First-principles data

According to LC-ωPBE-D3(BJ)/SMD//B3LYP-D4 with no outer waters and a literature proton hydration energy, the aqueous [Cu(C3H5O3)(H2O)4]⁺/[Cu(C3H5O3)(H2O)2] couple (one e⁻ consumed, 2 H2O released) (ligand, in any protonation state: L-lactate) (remark: the same calculation in ωB97M-V/SMD missed its lab check; the method's mean absolute error on like measurements is 0.44 V) has a standard half-cell reduction potential versus SHE of 0.60 V.
According to DFT-HSE06, the germanium-nitrogen pair (Ge_Y–N_O) in cubic Y2O3 (Ia-3) (charge +1, spin 1/2, on the Y site with 6 O at a mean 2.28 Å, about C1 symmetry, nucleus: Ge with 3 O at 1.82 to 1.83 Å and 1 N at 1.86 Å, part of the defect, 1.86 Å from the atom with the most spin) has a nuclear quadrupole coupling constant CQ of ⁷³Ge of 37.1 MHz, a ηQ of 0.38, a N↑ − N↓ in the atom's Voronoi cell of -0.009 electrons, a PAW-sphere s spin population of the atom of -0.007 electrons, a p-orbital spin population in the atom's PAW sphere of -0.010 electrons and a d-orbital spin population in the atom's PAW sphere of 0.004 electrons.
At the DFT-PBEsol level, random substitution of aluminum by molybdenum in tetragonal CuAl2 (I4/mcm) (6.2 defects per 100 lattice sites, i.e. 9% of the Al sublattice) shows a smallest nearest-neighbour separation between molybdenum atoms of 2.28 Å, a smallest separation between any molybdenum atom and its nearest copper neighbour of 2.58 Å, a smallest separation between any molybdenum atom and its nearest aluminum neighbour of 2.51 Å, a smallest nearest-neighbour separation between copper atoms of 2.31 Å, a smallest separation between any copper atom and its nearest aluminum neighbour of 2.38 Å and a smallest nearest-neighbour separation between aluminum atoms of 2.57 Å.
According to ωB97M-V//ωB97X-D3(BJ), the gas-phase dissociative ionization e⁻ + SiCl2(NMe2)2 → SiCl2(NMe2) + NMe2⁺ (rearranged) + 2 e⁻ (remark: not checked against measurements) has a thermodynamic threshold (T = 0 K) of 10.00 eV.
At the PBE0-D3(BJ)/SMD//B3LYP-D4 level, the aqueous cleavage of the Si-O bond of Si(OH)3-OB(OH)3⁻ (a cluster model of borosilicate glass) by water (helped by NH3) (microsolvated by 3 extra waters, 1 mol/L etchant, associative route, not the most favorable path found) (remark: this method missed its lab check) shows an activation free energy at 25 °C (largest rise from the reactants or any earlier minimum) of 70.4 kJ/mol.
At the DFT-r2SCAN level, a substitutional technetium impurity (Tc_C) in cubic C (Fd-3m) (total magnetization (μB): 1 for q = 0, 0 for q = -1) (remark: such values missed their lab check) shows a Franck–Condon shift dFC in charge state 0, from the geometry of charge state -1 of 0.03 eV, a Huang–Rhys S of the final charge state 0 after a vertical transition at the geometry of charge state -1 of 0.36, an effective phonon energy ħΩ in charge state 0, along the 0/-1 configuration coordinate of 90 meV, a Franck–Condon shift dFC in charge state -1, from the geometry of charge state 0 of 0.03 eV, a Huang–Rhys S of the final charge state -1 after a vertical transition at the geometry of charge state 0 of 0.37 and an effective phonon energy ħΩ in charge state -1, along the 0/-1 configuration coordinate of 93 meV.
At the DFT-r2SCAN level, an O atom (bonded to 3 Ga; 2.89 Å from the defect) at an O vacancy (charge 0; the missing O was bonded to 3 Ga; nearest metals Ga at 1.4 Å, Ga at 1.6 Å, Ga at 2.6 Å, Ga at 3.3 Å and Ga at 3.3 Å) in amorphous oxide of Ga and Zn in the atomic ratio 5:1 (remark: such values missed their lab check; a learned potential made the glass; includes a lasting rearrangement of the glass) shows an electric quadrupole coupling constant C_Q of the O-17 nucleus of 6.12 MHz and an asymmetry parameter η of the electric field gradient tensor of 0.26.
At the B3LYP-D4/C-PCM level, the fourth transition state in the aqueous cleavage of the Si-N bond of Si(NH2)F2-N(SiH3)2 (a cluster model of silicon nitride) by HF with HCl (3 further explicit waters, etchant at 1 mol/L, its parts already together, associative path; at this point: H transfer) shows a d(Si–N) for the bond to the leaving group of 2.000 Å and a magnitude of the imaginary vibrational frequency of 350 cm^-1.